First-principles data

r2SCAN gives Sr₃Sn₃N₄ (space group C2) (spin-unpolarized) an atomic volume of 21.8 Å^3/atom.
r2SCAN predicts that Hf₃Fe₃Ga₂Si (space group P-62m) has an atomic volume of 15.4 Å^3/atom.
r2SCAN predicts that Ba₂HgSb₂ (space group Ibam) has an atomic volume of 38.5 Å^3/atom.
r2SCAN+rVV10 predicts that NbP₂Se₇ (space group Pbam) has an atomic volume of 25.4 Å^3/atom.
r2SCAN+U gives MgZnGa2O5 (space group Pna21) (no spin) an atomic volume of 10.1 Å^3/atom.
r2SCAN predicts that CsAsO₃ (space group Pbcm) has an atomic volume of 19.3 Å^3/atom.
r2SCAN+rVV10 predicts that MgV2Se4 (space group P21/m) has an atomic volume of 20.1 Å^3/atom.
r2SCAN gives ordered BaMg₀.₅Zn₂.₅MnGeAs (space group I4/mmm) an atomic volume of 20.9 Å^3/atom.